Rh2O3(II)-type Fe2O3 [Pbcn] by r2SCAN+U -> E_hull 58 meV per atom, density ρ 5.38 g/cc; vs experiment: Fe2O3 (trigonal, R-3c): density = 5240 kg/m³ (293 K)
BaGa2SiSe6 [#1] by r2SCAN+rVV10 -> enthalpy of formation -1.1 eV atom⁻¹
BaSn2Te3 [#164] by r2SCAN+rVV10 -> vibrational free energy F_vib at T = 50 K 12 meV per atom, vibrational free energy F_vib at T = 100 K 2 meV per atom, vibrational free energy F_vib at T = 200 K -33 meV per atom, vibrational free energy F_vib at T = 298 K -81 meV per atom, vibrational free energy F_vib at T = 600 K -272 meV per atom, vibrational free energy F_vib at T = 1000 K -585 meV per atom
Zr3N4 [Pnma] by r2SCAN + SOC -> intrinsic Seebeck coefficient at 900 K with DOS scattering 504 uV/K
LBO (LiB3O5) [Pna21] by r2SCAN -> wavenumber ν̃ of the most intense IR line 1253 cm^-1, band strength A of the most intense IR absorption 947 km/mol, total IR intensity 7659 km/mol, maximum polar LO phonon wavenumber 1568 cm^-1
LaPdIn2 [Cmcm] by r2SCAN -> ρ (I ∥ a) at room temperature 78 micro-ohm cm, resistivity ρb at room temperature 72 micro-ohm cm, resistivity parallel to c at room temperature 86 micro-ohm cm
Gd2IrO6 [#19] by r2SCAN -> rms atomic displacement of gadolinium per Cartesian direction at 298 K 0.070 Å, rms atomic displacement of iridium per Cartesian direction at 298 K 0.059 Å, rms atomic displacement of oxygen per Cartesian direction at 298 K 0.087 Å
PS2 [#5] by r2SCAN+rVV10 -> P-projected mean phonon frequency 295 cm^-1, S-projected mean phonon frequency 241 cm^-1